Calculated properties

Calculations on V substituting for Ru in amorphous Ru50Ti50 (avg. over sites) with RPBE on r2SCAN geometries (remark: not checked against measurements; a learned potential made the glass; sites were chosen for an easy hop of the host's atom) yield a binding energy with an adjacent ruthenium vacancy, positive when binding is favorable of -0.31 eV and a vacancy exchange barrier with a neighboring Ru vacancy of 0.43 eV. With PBEsol on r2SCAN geometries, we obtain for Si_Ru in a-Ru50Zr50 (avg. over sites) (remark: not checked against measurements; a learned potential made the glass; sites were chosen for an easy hop of the host's atom) a binding energy with an adjacent ruthenium vacancy, positive when binding is favorable of -0.04 eV and a vacancy exchange barrier with a neighboring Ru vacancy of 1.42 eV. Calculations on Sb_Ru in a-Ru46W28N26 (avg. over sites) with RPBE on r2SCAN geometries (remark: not checked against measurements; a learned potential made the glass; only 1 site gave a value; sites were chosen for an easy hop of the host's atom) yield a binding energy with an adjacent ruthenium vacancy, positive when binding is favorable of 0.42 eV. Calculations on Hf_Ru in a-Ru50Ti50 (avg. over sites) with PBEsol on r2SCAN geometries (remark: not checked against measurements; a learned potential made the glass; only 2 sites gave a value; sites were chosen for an easy hop of the host's atom) yield a binding energy with an adjacent ruthenium vacancy, positive when binding is favorable of -0.17 eV. Calculations on Pd on Ru's site in amorphous Ru50Ti50 (mean over sites) with DFT (r2SCAN) (remark: not checked against measurements; a learned potential made the glass; sites were chosen for an easy hop of the host's atom) yield a binding energy with an adjacent ruthenium vacancy, positive when binding is favorable of 0.06 eV and a vacancy exchange barrier with a neighboring Ru vacancy of 0.43 eV.